Compound  Symmetry  Case  Method  Remark  ΔH_f [eV/atom]  measured
Ba4PdCuZn2  P-6m2  -  PET-OMat-S (machine-learned potential)  -  -0.29  -
CoGa2Al6  Immm  -  TM  doubtful: it includes the strain energy of another functional's geometry  -0.09  -
In3Se4  R-3m  -  PBEsol+D3(BJ)  doubtful: it includes the strain energy of another functional's geometry  -0.48  -
MgHgZn2TeSe3  P1  -  PBEsol  -  -0.61  -
Ga2Ge2O7  P2_1/c  -  MACE-MPA-0 (machine-learned potential)  -  -1.87  -
SnTaVS6  Cm  -  LDA  doubtful: it includes the strain energy of another functional's geometry  -0.90  -
AgHg2GaSe4  I-42m  -  LDA  doubtful: it includes the strain energy of another functional's geometry  -0.29  -
VWPd4  P4/mmm  -  LDA  doubtful: it includes the strain energy of another functional's geometry  -0.18  -
Ir2PbGe  Pmc2_1  -  LDA  -  0.08  -
Sc2In2GaN5  Immm  -  r2SCAN  -  -0.82  -
Y2VIr3  R-3m  -  HSE06  doubtful: it includes the strain energy of another functional's geometry  -0.98  -
Pb2Sn2SSe3  P4mm  -  LDA  doubtful: it includes the strain energy of another functional's geometry  -0.56  -
Ag2N2C2SO  Pm  -  rev-vdW-DF2  -  0.00  -
Al6S2OSe6  Imm2  -  PBEsol  -  -1.06  -
ZnCd3Hg6S2Te8  Cm  -  r2SCAN  -  -0.36  -
sphalerite-type cadmium selenide  -  -  PBEsol  -  -0.57  CdSe (hexagonal, P63mc): formation enthalpy -144.8 kJ/mol (298 K)
SiBiTe3  P-31m  isolated sheet, 1 ML  rVV10  -  -0.06  -
ScSiTe3  P-31m  -  r²SCAN+rVV10  doubtful: it includes the strain energy of another functional's geometry  -0.80  -
CaSc2Zn9  C2/m  -  r2SCAN  -  -0.34  -
Ba2ScPd4Sb3  P-4m2  -  AM05  doubtful: it includes the strain energy of another functional's geometry  -0.83  -
Ga6In2As7Sb  Cm  -  HSE06  -  -0.39  -
Fe5Co3  Im-3m  -  TM  doubtful: it includes the strain energy of another functional's geometry  -0.10  -
Nb10Ge7  P-31m  -  r²SCAN+rVV10  doubtful: it includes the strain energy of another functional's geometry  -0.55  -
Y2TeS  R3m  -  r²SCAN+rVV10  -  -2.01  -